* amorphous oxide of In and Zn in the atomic ratio 1:1, In atom (bonded to 5 O; 3.06 Å from the defect) at an O vacancy holding two H (charge 0; as two H on metals; the missing O was bonded to 2 In and 1 Zn; nearest metals Zn at 1.9 Å, In at 2.0 Å, In at 2.1 Å, In at 3.1 Å and In at 3.4 Å): HSE06 on r2SCAN geometries (remark: such values missed their lab check, which had only other elements; a learned potential made the glass; includes a lasting rearrangement of the glass) quadrupole coupling C_Q of ¹¹⁵In 252 MHz
* amorphous InGaZnO4 with a low mass density of 4.75 g cm⁻³, In atom (bonded to 5 O; 2.86 Å from the defect) at an O vacancy (charge +2; the missing O was bonded to 1 In, 1 Ga and 2 Zn; nearest metals Zn at 2.0 Å, Ga at 2.1 Å, Zn at 2.1 Å, In at 2.9 Å and Zn at 3.1 Å): r2SCAN (remark: such values missed their lab check, which had only other elements; a learned potential made the glass) quadrupole coupling C_Q of ¹¹⁵In -302 MHz, field-gradient asymmetry η 0.55
* amorphous oxide of In and Ga in the atomic ratio 2:1, In atom (bonded to 6 O at 2.10 to 2.42 Å), defect-free, quenched sample 1: r2SCAN (remark: such values missed their lab check, which had only other elements; a learned potential made the glass) quadrupole coupling C_Q of ¹¹⁵In 220 MHz, field-gradient asymmetry η 0.44
* amorphous In-Ga-Zn-O (In:Ga:Zn = 2:1:1), In atom (bonded to 6 O; 3.65 Å from the defect) at an O vacancy holding one H (charge -1; as H on metal; the missing O was bonded to 3 In and 1 Zn; nearest metals Ga at 1.6 Å, In at 1.7 Å, In at 2.4 Å, Zn at 3.0 Å and In at 3.6 Å): LAK on r2SCAN geometries (remark: such values missed their lab check, which had only other elements; a learned potential made the glass; metals trap two of the electrons, and in HSE06 such forms are almost never as stable as charge +1) quadrupole coupling C_Q of ¹¹⁵In -124 MHz